Relaxed structures from a DFT study of Ti(NMe2)4 adsorbed on hydroxylated rutile SnO2(110), with 4.7 terminal OH and 4.7 bridging OH per nm²

They can include metastable forms and reference structures, such as a clean host or a free molecule. Learned potentials proposed many of the starting structures, and made any amorphous part.

A slab (C8H48N4O108Sn48Ti), relaxed in r2SCAN+rVV10 with the first 90 atoms held:
217
Lattice="11.7086 0 0 4.0184 10.9974 0 0 0 39" pbc="T T F"
H 0.828 0.143 5.003
H 3.453 1.976 5.006
H 6.062 3.806 5
H 8.692 5.643 5.003
H 11.317 7.475 5.007
H 13.927 9.304 5.001
O 2.922 1.295 5.444
O 5.537 3.125 5.444
O 8.164 4.962 5.444
O 10.786 6.794 5.445
O 13.402 8.622 5.445
O 4.319 10.459 5.444
H 6.565 1.755 5.693
H 9.187 3.588 5.692
H 11.807 5.422 5.694
H 2.718 7.256 5.695
H 5.341 9.089 5.694
H 7.963 10.921 5.693
O 7.095 1.01 6.107
O 9.716 2.843 6.107
O 12.337 4.676 6.109
O 3.249 6.51 6.108
O 5.871 8.343 6.108
O 8.492 10.176 6.108
O 9.669 0.12 7.24
O 12.29 1.953 7.241
O 3.202 3.786 7.242
O 5.824 5.619 7.24
O 8.445 7.452 7.241
O 11.066 9.284 7.242
Sn 2.659 1.777 7.392
Sn 5.279 3.61 7.392
Sn 7.901 5.443 7.391
Sn 10.522 7.275 7.392
Sn 13.143 9.109 7.392
Sn 4.056 10.942 7.392
Sn 8.5 1.793 7.465
Sn 11.122 3.626 7.466
Sn 2.034 5.459 7.466
Sn 4.655 7.292 7.465
Sn 7.277 9.125 7.465
Sn 9.898 10.958 7.466
O 4.719 1.633 7.638
O 7.339 3.466 7.635
O 9.961 5.299 7.638
O 12.582 7.132 7.638
O 3.494 8.965 7.635
O 6.116 10.798 7.637
O 7.262 0.776 8.745
O 9.883 2.609 8.745
O 12.504 4.442 8.746
O 3.417 6.274 8.745
O 6.038 8.107 8.745
O 8.659 9.94 8.746
O 11.658 0.071 9.449
O 2.571 1.904 9.449
O 5.192 3.738 9.449
O 7.813 5.571 9.449
O 10.434 7.403 9.45
O 13.056 9.236 9.45
Sn 1.314 0.911 10.747
O 5.114 1.058 10.712
Sn 3.936 2.744 10.747
O 7.735 2.891 10.712
Sn 6.556 4.577 10.747
O 10.356 4.724 10.713
Sn 9.178 6.41 10.747
O 12.977 6.557 10.713
Sn 11.799 8.243 10.747
O 3.89 8.39 10.713
Sn 14.42 10.076 10.748
O 6.511 10.223 10.714
Sn 7.173 0.904 10.802
Sn 9.794 2.737 10.802
Sn 12.415 4.57 10.802
Sn 3.328 6.403 10.802
Sn 5.949 8.236 10.802
Sn 8.57 10.069 10.803
O 9.226 0.759 10.857
O 11.847 2.592 10.857
O 2.76 4.425 10.857
O 5.381 6.258 10.858
O 8.002 8.091 10.858
O 10.623 9.924 10.857
O 2.657 1.782 12.054
O 5.278 3.615 12.054
O 7.899 5.448 12.054
O 10.52 7.28 12.055
O 13.141 9.114 12.055
O 4.054 10.947 12.054
O 12.358 4.643 12.847
O 3.274 6.481 12.845
O 5.896 8.315 12.844
O 8.531 10.136 12.848
O 7.131 0.969 12.853
O 9.749 2.798 12.853
O 3.173 3.833 14.028
O 5.797 5.67 14.027
Sn 11.697 0.022 14.096
O 9.643 0.164 14.05
Sn 2.615 1.857 14.105
O 12.267 2 14.062
Sn 5.231 3.685 14.094
Sn 7.844 5.513 14.108
Sn 13.708 5.51 14.149
Sn 10.469 7.349 14.096
O 8.414 7.494 14.058
Sn 7.243 9.181 14.143
Sn 13.094 9.183 14.099
O 11.041 9.329 14.053
Sn 5.854 0.018 14.162
O 4.67 1.693 14.175
Sn 8.464 1.843 14.166
O 7.294 3.528 14.177
Sn 11.081 3.678 14.159
O 9.903 5.363 14.192
O 12.529 7.198 14.194
Sn 4.622 7.344 14.15
O 3.444 9.032 14.193
O 6.066 10.868 14.194
O 12.448 4.521 15.445
O 3.364 6.353 15.447
O 5.985 8.197 15.444
O 8.606 10.024 15.447
O 7.21 0.863 15.484
O 9.82 2.682 15.469
O 5.16 3.796 16.116
O 10.375 7.472 16.15
O 11.61 0.153 16.153
O 2.568 1.981 16.168
O 7.743 5.602 16.173
O 13.006 9.32 16.156
O 10.302 4.785 17.24
O 5.091 1.11 17.342
O 12.93 6.628 17.269
O 3.836 8.454 17.276
O 6.473 10.29 17.272
Sn 1.3 0.975 17.414
O 7.69 2.921 17.395
Sn 9.13 6.448 17.42
Sn 11.765 8.284 17.419
Sn 14.396 10.125 17.427
Sn 3.941 2.827 17.474
Sn 9.752 2.809 17.529
Sn 6.484 4.605 17.484
Sn 12.358 4.65 17.498
Sn 3.288 6.464 17.505
Sn 5.9 8.316 17.497
Sn 8.527 10.133 17.489
Sn 7.127 0.97 17.569
O 2.7 4.477 17.643
O 5.358 6.335 17.647
O 10.601 9.949 17.649
O 9.206 0.795 17.727
O 11.826 2.632 17.655
O 7.977 8.133 17.658
O 5.249 3.658 18.736
O 2.678 1.744 18.805
O 7.939 5.421 18.809
O 10.548 7.231 18.781
O 13.181 9.063 18.791
O 4.119 10.895 18.773
H 3.203 0.993 19.194
H 8.494 4.68 19.198
H 11.082 6.479 19.183
H 13.714 8.309 19.188
H 4.654 10.146 19.177
O 9.586 3.389 19.465
O 12.063 5.103 19.457
O 3.014 6.934 19.467
O 5.648 8.788 19.462
O 8.282 10.588 19.464
H 6.061 0.393 19.737
O 6.848 0.972 19.656
H 11.425 4.458 19.805
H 2.444 6.265 19.871
H 5.087 8.115 19.873
H 7.756 9.897 19.891
H 9.227 2.714 20.084
H 5.789 3.004 20.227
H 13.32 10.931 20.405
H 10.712 0.972 20.599
H 11.626 9.66 20.581
H 10.014 8.966 20.736
H 3.729 3.513 21.003
H 5.605 5.114 21.014
C 9.84 0.559 21.117
H 4.07 1.792 21.26
N 5.772 3.024 21.268
H 7.252 4.518 21.273
C 10.842 9.419 21.296
N 8.987 1.623 21.623
C 4.343 2.803 21.565
C 6.212 4.398 21.577
Ti 7.076 1.362 21.767
H 10.569 2.975 21.934
H 14.231 10.917 21.933
H 11.232 8.655 21.985
N 10.405 10.592 22.028
H 8.463 9.876 22.409
C 9.745 2.51 22.492
H 4.141 2.912 22.629
H 6.133 4.609 22.64
H 9.11 3.301 22.89
C 9.344 10.251 22.951
H 10.188 1.962 23.335
H 5.022 0.122 23.535
N 6.896 1.868 23.634
H 9.657 9.454 23.642
H 8.345 0.335 23.855
H 5.46 3.376 23.964
C 7.711 0.984 24.46
C 6.127 2.716 24.507
H 7.078 0.339 25.087
H 8.359 1.565 25.13
H 6.78 3.343 25.133
H 5.51 2.119 25.199

A slab (C8H48N4O108Sn48Ti), relaxed in r2SCAN+rVV10 with the first 90 atoms held:
217
Lattice="11.7086 0 0 4.0184 10.9974 0 0 0 39" pbc="T T F"
H 0.828 0.143 5.003
H 3.453 1.976 5.006
H 6.062 3.806 5
H 8.692 5.643 5.003
H 11.317 7.475 5.007
H 13.927 9.304 5.001
O 2.922 1.295 5.444
O 5.537 3.125 5.444
O 8.164 4.962 5.444
O 10.786 6.794 5.445
O 13.402 8.622 5.445
O 4.319 10.459 5.444
H 6.565 1.755 5.693
H 9.187 3.588 5.692
H 11.807 5.422 5.694
H 2.718 7.256 5.695
H 5.341 9.089 5.694
H 7.963 10.921 5.693
O 7.095 1.01 6.107
O 9.716 2.843 6.107
O 12.337 4.676 6.109
O 3.249 6.51 6.108
O 5.871 8.343 6.108
O 8.492 10.176 6.108
O 9.669 0.12 7.24
O 12.29 1.953 7.241
O 3.202 3.786 7.242
O 5.824 5.619 7.24
O 8.445 7.452 7.241
O 11.066 9.284 7.242
Sn 2.659 1.777 7.392
Sn 5.279 3.61 7.392
Sn 7.901 5.443 7.391
Sn 10.522 7.275 7.392
Sn 13.143 9.109 7.392
Sn 4.056 10.942 7.392
Sn 8.5 1.793 7.465
Sn 11.122 3.626 7.466
Sn 2.034 5.459 7.466
Sn 4.655 7.292 7.465
Sn 7.277 9.125 7.465
Sn 9.898 10.958 7.466
O 4.719 1.633 7.638
O 7.339 3.466 7.635
O 9.961 5.299 7.638
O 12.582 7.132 7.638
O 3.494 8.965 7.635
O 6.116 10.798 7.637
O 7.262 0.776 8.745
O 9.883 2.609 8.745
O 12.504 4.442 8.746
O 3.417 6.274 8.745
O 6.038 8.107 8.745
O 8.659 9.94 8.746
O 11.658 0.071 9.449
O 2.571 1.904 9.449
O 5.192 3.738 9.449
O 7.813 5.571 9.449
O 10.434 7.403 9.45
O 13.056 9.236 9.45
Sn 1.314 0.911 10.747
O 5.114 1.058 10.712
Sn 3.936 2.744 10.747
O 7.735 2.891 10.712
Sn 6.556 4.577 10.747
O 10.356 4.724 10.713
Sn 9.178 6.41 10.747
O 12.977 6.557 10.713
Sn 11.799 8.243 10.747
O 3.89 8.39 10.713
Sn 14.42 10.076 10.748
O 6.511 10.223 10.714
Sn 7.173 0.904 10.802
Sn 9.794 2.737 10.802
Sn 12.415 4.57 10.802
Sn 3.328 6.403 10.802
Sn 5.949 8.236 10.802
Sn 8.57 10.069 10.803
O 9.226 0.759 10.857
O 11.847 2.592 10.857
O 2.76 4.425 10.857
O 5.381 6.258 10.858
O 8.002 8.091 10.858
O 10.623 9.924 10.857
O 2.657 1.782 12.054
O 5.278 3.615 12.054
O 7.899 5.448 12.054
O 10.52 7.28 12.055
O 13.141 9.114 12.055
O 4.054 10.947 12.054
O 7.12 0.982 12.844
O 9.754 2.804 12.848
O 5.891 8.309 12.847
O 8.516 10.146 12.846
O 12.373 4.635 12.853
O 3.282 6.464 12.853
O 3.177 3.829 14.05
O 8.415 7.498 14.029
O 11.039 9.335 14.027
Sn 11.692 0.017 14.096
O 9.637 0.161 14.057
Sn 8.467 1.849 14.142
Sn 2.609 1.851 14.098
O 12.264 1.997 14.053
Sn 5.231 3.687 14.096
Sn 7.857 5.522 14.105
O 5.8 5.665 14.062
Sn 10.473 7.35 14.095
Sn 7.241 9.175 14.149
Sn 13.086 9.178 14.109
Sn 5.846 0.012 14.151
O 4.668 1.7 14.192
O 7.29 3.536 14.193
Sn 11.096 3.683 14.162
O 9.912 5.358 14.175
Sn 13.706 5.508 14.165
O 12.536 7.193 14.178
Sn 4.615 7.343 14.159
O 3.437 9.028 14.191
O 6.062 10.863 14.193
O 7.209 0.864 15.444
O 9.829 2.691 15.446
O 5.981 8.186 15.445
O 8.606 10.018 15.447
O 12.451 4.528 15.483
O 3.353 6.347 15.469
O 11.598 0.139 16.149
O 10.402 7.461 16.116
O 2.521 1.987 16.155
O 5.143 3.817 16.153
O 7.809 5.645 16.168
O 12.985 9.266 16.174
O 3.835 8.449 17.241
O 5.059 1.121 17.275
O 7.696 2.957 17.272
O 10.332 4.774 17.341
O 6.463 10.292 17.268
Sn 1.28 0.95 17.418
Sn 3.911 2.792 17.426
Sn 6.541 4.639 17.414
O 12.931 6.584 17.396
Sn 14.372 10.112 17.421
Sn 7.123 0.983 17.497
Sn 9.75 2.799 17.487
Sn 3.285 6.473 17.529
Sn 9.183 6.491 17.473
Sn 5.891 8.314 17.498
Sn 11.726 8.269 17.486
Sn 8.53 10.128 17.505
O 11.824 2.615 17.647
Sn 12.368 4.633 17.569
O 7.942 8.141 17.642
O 10.6 10 17.647
O 9.2 0.8 17.657
O 2.739 4.459 17.727
O 5.359 6.296 17.654
O 10.489 7.321 18.737
O 2.696 1.73 18.79
O 5.341 3.562 18.773
O 7.919 5.408 18.804
O 13.181 9.085 18.81
O 4.082 10.895 18.78
H 3.228 0.976 19.187
H 5.877 2.814 19.177
H 8.444 4.657 19.193
H 13.736 8.344 19.2
H 4.615 10.143 19.182
O 6.873 1.455 19.462
O 9.506 3.253 19.463
O 3.119 7.051 19.466
O 5.597 8.767 19.457
O 8.256 10.598 19.466
H 11.301 4.048 19.733
O 12.088 4.628 19.655
H 4.959 8.121 19.805
H 6.312 0.781 19.874
H 8.981 2.561 19.89
H 7.685 9.928 19.871
H 2.756 6.377 20.083
H 11.018 6.651 20.229
H 2.841 3.595 20.413
H 1.144 2.32 20.567
H 4.243 4.644 20.605
H 11.243 1.62 20.721
H 8.945 7.125 20.99
H 10.794 8.754 21.043
C 3.373 4.226 21.123
C 12.071 2.072 21.282
H 9.308 5.409 21.252
N 10.994 6.663 21.269
H 12.452 8.178 21.276
N 2.512 5.285 21.625
C 9.566 6.424 21.558
C 11.417 8.039 21.59
Ti 12.311 5.011 21.767
H 3.75 3.592 21.942
H 4.082 6.65 21.939
H 0.756 1.304 21.966
N 11.631 3.239 22.022
H 9.695 2.509 22.404
C 3.26 6.18 22.495
H 9.355 6.531 22.619
H 11.348 8.237 22.657
C 10.575 2.887 22.946
H 2.617 6.966 22.889
H 3.705 5.637 23.34
H 10.266 3.75 23.535
H 10.894 2.088 23.633
N 12.12 5.508 23.635
H 1.887 4 23.853
H 10.658 6.991 23.967
C 12.944 4.631 24.458
C 11.322 6.327 24.51
H 12.319 3.968 25.075
H 13.577 5.217 25.14
H 10.699 5.708 25.176
H 11.954 6.948 25.163

A slab (C8H48N4O108Sn48Ti), relaxed in r2SCAN+rVV10 with the first 90 atoms held:
217
Lattice="11.7086 0 0 4.0184 10.9974 0 0 0 39" pbc="T T F"
H 0.828 0.143 5.003
H 3.453 1.976 5.006
H 6.062 3.806 5
H 8.692 5.643 5.003
H 11.317 7.475 5.007
H 13.927 9.304 5.001
O 2.922 1.295 5.444
O 5.537 3.125 5.444
O 8.164 4.962 5.444
O 10.786 6.794 5.445
O 13.402 8.622 5.445
O 4.319 10.459 5.444
H 6.565 1.755 5.693
H 9.187 3.588 5.692
H 11.807 5.422 5.694
H 2.718 7.256 5.695
H 5.341 9.089 5.694
H 7.963 10.921 5.693
O 7.095 1.01 6.107
O 9.716 2.843 6.107
O 12.337 4.676 6.109
O 3.249 6.51 6.108
O 5.871 8.343 6.108
O 8.492 10.176 6.108
O 9.669 0.12 7.24
O 12.29 1.953 7.241
O 3.202 3.786 7.242
O 5.824 5.619 7.24
O 8.445 7.452 7.241
O 11.066 9.284 7.242
Sn 2.659 1.777 7.392
Sn 5.279 3.61 7.392
Sn 7.901 5.443 7.391
Sn 10.522 7.275 7.392
Sn 13.143 9.109 7.392
Sn 4.056 10.942 7.392
Sn 8.5 1.793 7.465
Sn 11.122 3.626 7.466
Sn 2.034 5.459 7.466
Sn 4.655 7.292 7.465
Sn 7.277 9.125 7.465
Sn 9.898 10.958 7.466
O 4.719 1.633 7.638
O 7.339 3.466 7.635
O 9.961 5.299 7.638
O 12.582 7.132 7.638
O 3.494 8.965 7.635
O 6.116 10.798 7.637
O 7.262 0.776 8.745
O 9.883 2.609 8.745
O 12.504 4.442 8.746
O 3.417 6.274 8.745
O 6.038 8.107 8.745
O 8.659 9.94 8.746
O 11.658 0.071 9.449
O 2.571 1.904 9.449
O 5.192 3.738 9.449
O 7.813 5.571 9.449
O 10.434 7.403 9.45
O 13.056 9.236 9.45
Sn 1.314 0.911 10.747
O 5.114 1.058 10.712
Sn 3.936 2.744 10.747
O 7.735 2.891 10.712
Sn 6.556 4.577 10.747
O 10.356 4.724 10.713
Sn 9.178 6.41 10.747
O 12.977 6.557 10.713
Sn 11.799 8.243 10.747
O 3.89 8.39 10.713
Sn 14.42 10.076 10.748
O 6.511 10.223 10.714
Sn 7.173 0.904 10.802
Sn 9.794 2.737 10.802
Sn 12.415 4.57 10.802
Sn 3.328 6.403 10.802
Sn 5.949 8.236 10.802
Sn 8.57 10.069 10.803
O 9.226 0.759 10.857
O 11.847 2.592 10.857
O 2.76 4.425 10.857
O 5.381 6.258 10.858
O 8.002 8.091 10.858
O 10.623 9.924 10.857
O 2.657 1.782 12.054
O 5.278 3.615 12.054
O 7.899 5.448 12.054
O 10.52 7.28 12.055
O 13.141 9.114 12.055
O 4.054 10.947 12.054
O 7.12 0.978 12.848
O 9.744 2.813 12.848
O 8.518 10.143 12.849
O 12.367 4.645 12.851
O 3.278 6.476 12.852
O 5.897 8.307 12.85
O 9.64 0.166 14.043
O 12.264 2.001 14.045
O 3.175 3.831 14.045
O 5.795 5.664 14.048
O 8.42 7.499 14.046
O 11.038 9.331 14.042
Sn 11.694 0.022 14.098
Sn 8.465 1.847 14.149
Sn 2.607 1.854 14.099
Sn 5.227 3.687 14.098
Sn 7.849 5.521 14.095
Sn 10.472 7.353 14.099
Sn 13.091 9.185 14.101
Sn 5.844 0.013 14.154
O 4.666 1.7 14.195
O 7.286 3.533 14.195
Sn 11.089 3.683 14.155
O 9.909 5.367 14.193
Sn 13.71 5.514 14.16
O 12.53 7.199 14.197
Sn 4.618 7.346 14.163
O 3.441 9.033 14.192
Sn 7.241 9.179 14.154
O 6.063 10.866 14.194
O 9.831 2.681 15.447
O 7.209 0.852 15.453
O 12.455 4.521 15.461
O 3.364 6.346 15.467
O 5.993 8.179 15.454
O 8.61 10.015 15.455
O 11.601 0.157 16.153
O 2.518 1.99 16.159
O 5.134 3.815 16.158
O 7.759 5.652 16.151
O 10.388 7.486 16.159
O 12.996 9.315 16.158
O 10.296 4.787 17.246
O 3.841 8.46 17.229
O 5.062 1.124 17.278
O 7.684 2.955 17.267
O 12.93 6.622 17.301
O 6.461 10.293 17.253
Sn 1.278 0.966 17.431
Sn 3.899 2.799 17.439
Sn 6.524 4.63 17.422
Sn 9.144 6.465 17.426
Sn 11.766 8.297 17.448
Sn 14.387 10.127 17.431
Sn 7.124 0.977 17.507
Sn 9.745 2.811 17.496
Sn 12.36 4.649 17.519
Sn 3.28 6.482 17.534
Sn 5.891 8.316 17.509
Sn 8.517 10.143 17.509
O 9.199 0.806 17.668
O 11.818 2.638 17.66
O 2.732 4.474 17.698
O 5.362 6.303 17.673
O 7.969 8.134 17.674
O 10.593 9.97 17.677
O 2.685 1.746 18.8
O 5.325 3.57 18.792
O 7.937 5.398 18.785
O 10.542 7.24 18.799
O 13.173 9.083 18.794
O 4.085 10.913 18.791
H 3.215 0.993 19.203
H 5.859 2.815 19.189
H 8.473 4.647 19.184
H 11.066 6.479 19.202
H 13.723 8.339 19.204
H 4.635 10.159 19.182
O 3.093 7.1 19.439
O 5.632 8.854 19.447
O 6.864 1.464 19.463
O 9.487 3.298 19.454
O 11.997 5.075 19.465
O 8.236 10.61 19.465
H 11.38 4.409 19.808
H 6.33 0.783 19.896
H 8.961 2.614 19.892
H 5.064 8.216 19.912
H 7.663 9.938 19.863
H 2.975 6.475 20.19
H 2.31 4.11 20.634
H 4.072 4.194 20.734
H 7.723 6.862 20.671
H 14.718 9.896 21.02
H 6.777 4.5 21.054
C 3.153 4.286 21.312
H 13.814 8.448 21.483
H 7.047 8.174 21.638
C 7.331 7.123 21.661
C 14.519 9.196 21.844
N 3.059 5.607 21.914
H 12.663 5.765 21.889
N 6.194 6.297 22.006
H 3.133 3.493 22.076
C 6.524 4.887 22.051
H 5.356 10.197 22.06
N 4.023 8.575 22.318
H 5.681 4.296 22.424
H 8.145 6.995 22.39
C 13.497 5.783 22.603
Ti 4.459 6.748 22.627
H 14.03 9.775 22.644
H 7.382 4.698 22.713
C 4.963 9.541 22.85
H 13.465 6.744 23.127
H 13.331 4.992 23.348
H 5.811 9.038 23.324
H 4.489 10.177 23.612
N 4.478 6.585 24.558
H 6.028 5.175 24.688
H 2.965 8.017 24.82
C 5.346 5.73 25.332
C 3.582 7.335 25.408
H 4.775 5.002 25.928
H 5.956 6.314 26.04
H 2.911 6.675 25.98
H 4.14 7.938 26.142

A slab (C8H48N4O108Sn48Ti), relaxed in r2SCAN+rVV10 with the first 90 atoms held:
217
Lattice="11.7086 0 0 4.0184 10.9974 0 0 0 39" pbc="T T F"
H 0.828 0.143 5.003
H 3.453 1.976 5.006
H 6.062 3.806 5
H 8.692 5.643 5.003
H 11.317 7.475 5.007
H 13.927 9.304 5.001
O 2.922 1.295 5.444
O 5.537 3.125 5.444
O 8.164 4.962 5.444
O 10.786 6.794 5.445
O 13.402 8.622 5.445
O 4.319 10.459 5.444
H 6.565 1.755 5.693
H 9.187 3.588 5.692
H 11.807 5.422 5.694
H 2.718 7.256 5.695
H 5.341 9.089 5.694
H 7.963 10.921 5.693
O 7.095 1.01 6.107
O 9.716 2.843 6.107
O 12.337 4.676 6.109
O 3.249 6.51 6.108
O 5.871 8.343 6.108
O 8.492 10.176 6.108
O 9.669 0.12 7.24
O 12.29 1.953 7.241
O 3.202 3.786 7.242
O 5.824 5.619 7.24
O 8.445 7.452 7.241
O 11.066 9.284 7.242
Sn 2.659 1.777 7.392
Sn 5.279 3.61 7.392
Sn 7.901 5.443 7.391
Sn 10.522 7.275 7.392
Sn 13.143 9.109 7.392
Sn 4.056 10.942 7.392
Sn 8.5 1.793 7.465
Sn 11.122 3.626 7.466
Sn 2.034 5.459 7.466
Sn 4.655 7.292 7.465
Sn 7.277 9.125 7.465
Sn 9.898 10.958 7.466
O 4.719 1.633 7.638
O 7.339 3.466 7.635
O 9.961 5.299 7.638
O 12.582 7.132 7.638
O 3.494 8.965 7.635
O 6.116 10.798 7.637
O 7.262 0.776 8.745
O 9.883 2.609 8.745
O 12.504 4.442 8.746
O 3.417 6.274 8.745
O 6.038 8.107 8.745
O 8.659 9.94 8.746
O 11.658 0.071 9.449
O 2.571 1.904 9.449
O 5.192 3.738 9.449
O 7.813 5.571 9.449
O 10.434 7.403 9.45
O 13.056 9.236 9.45
Sn 1.314 0.911 10.747
O 5.114 1.058 10.712
Sn 3.936 2.744 10.747
O 7.735 2.891 10.712
Sn 6.556 4.577 10.747
O 10.356 4.724 10.713
Sn 9.178 6.41 10.747
O 12.977 6.557 10.713
Sn 11.799 8.243 10.747
O 3.89 8.39 10.713
Sn 14.42 10.076 10.748
O 6.511 10.223 10.714
Sn 7.173 0.904 10.802
Sn 9.794 2.737 10.802
Sn 12.415 4.57 10.802
Sn 3.328 6.403 10.802
Sn 5.949 8.236 10.802
Sn 8.57 10.069 10.803
O 9.226 0.759 10.857
O 11.847 2.592 10.857
O 2.76 4.425 10.857
O 5.381 6.258 10.858
O 8.002 8.091 10.858
O 10.623 9.924 10.857
O 2.657 1.782 12.054
O 5.278 3.615 12.054
O 7.899 5.448 12.054
O 10.52 7.28 12.055
O 13.141 9.114 12.055
O 4.054 10.947 12.054
O 12.357 4.642 12.847
O 3.273 6.48 12.845
O 5.896 8.314 12.843
O 8.531 10.136 12.848
O 7.131 0.969 12.854
O 9.748 2.797 12.854
O 3.172 3.832 14.029
O 5.797 5.669 14.027
Sn 11.697 0.021 14.096
O 9.643 0.163 14.052
Sn 2.614 1.857 14.104
O 12.267 1.999 14.062
Sn 5.231 3.684 14.093
Sn 7.844 5.513 14.108
Sn 13.707 5.509 14.149
Sn 4.622 7.343 14.149
Sn 10.468 7.349 14.097
O 8.413 7.493 14.058
Sn 7.243 9.181 14.142
Sn 13.094 9.182 14.099
O 11.04 9.329 14.054
Sn 5.855 0.018 14.163
O 4.669 1.692 14.175
Sn 8.464 1.842 14.169
O 7.294 3.527 14.177
Sn 11.081 3.677 14.159
O 9.903 5.363 14.191
O 12.528 7.197 14.194
O 3.444 9.031 14.192
O 6.066 10.867 14.193
O 12.447 4.52 15.445
O 3.363 6.353 15.448
O 5.984 8.196 15.442
O 8.606 10.023 15.445
O 7.207 0.863 15.486
O 9.821 2.683 15.47
O 5.159 3.795 16.114
O 11.611 0.149 16.152
O 2.566 1.979 16.167
O 7.743 5.601 16.173
O 10.375 7.47 16.151
O 13.005 9.316 16.157
O 10.302 4.785 17.239
O 5.087 1.106 17.344
O 12.929 6.627 17.271
O 3.836 8.452 17.281
O 6.471 10.288 17.269
Sn 1.299 0.973 17.413
O 7.691 2.922 17.394
Sn 9.129 6.446 17.422
Sn 11.763 8.283 17.422
Sn 14.395 10.123 17.425
Sn 3.939 2.824 17.47
Sn 9.752 2.81 17.532
Sn 6.484 4.604 17.482
Sn 12.357 4.649 17.499
Sn 3.287 6.461 17.505
Sn 5.899 8.314 17.493
Sn 8.528 10.13 17.487
Sn 7.126 0.971 17.574
O 2.699 4.474 17.641
O 5.357 6.334 17.648
O 9.209 0.795 17.716
O 11.826 2.63 17.656
O 7.975 8.129 17.651
O 10.6 9.947 17.651
O 5.244 3.656 18.73
O 2.677 1.741 18.806
O 7.935 5.419 18.812
O 10.545 7.232 18.786
O 13.178 9.062 18.794
O 4.119 10.892 18.771
H 3.201 0.989 19.194
H 8.493 4.678 19.201
H 11.08 6.479 19.185
H 13.712 8.309 19.188
H 4.655 10.145 19.176
O 9.591 3.4 19.467
O 12.061 5.101 19.458
O 3.014 6.925 19.469
O 5.661 8.789 19.462
O 8.267 10.549 19.467
H 6.115 0.368 19.747
O 6.869 0.982 19.652
H 11.418 4.459 19.801
H 7.688 9.867 19.841
H 2.436 6.258 19.866
H 5.108 8.114 19.88
H 9.228 2.738 20.099
H 5.777 3.031 20.227
H 9.197 0.03 20.257
H 10.665 0.958 20.54
H 10.189 9.036 20.731
H 5.295 5.082 20.843
H 11.835 9.645 20.908
C 9.766 0.559 21.017
H 3.652 3.294 21.087
H 4.214 1.629 21.287
N 5.754 3.073 21.267
H 6.961 4.81 21.377
C 10.909 9.454 21.447
C 5.923 4.515 21.537
N 8.977 1.636 21.597
C 4.378 2.66 21.606
Ti 7.07 1.417 21.83
H 14.108 10.835 21.783
H 10.721 2.721 22.027
H 8.366 10.077 22.037
N 10.392 10.661 22.061
H 11.106 8.687 22.209
C 9.793 2.407 22.522
H 5.628 4.747 22.558
H 4.228 2.732 22.684
C 9.138 10.407 22.743
H 9.277 3.307 22.852
H 4.762 0.302 23.256
H 10.066 1.82 23.41
H 7.304 3.964 23.493
H 9.258 9.613 23.494
N 6.984 1.888 23.712
C 7.111 3.221 24.263
H 10.985 10.91 24.437
C 6.976 0.934 24.806
H 6.203 3.525 24.806
H 7.943 3.271 24.98
H 7.872 1.062 25.432
H 6.107 1.082 25.466
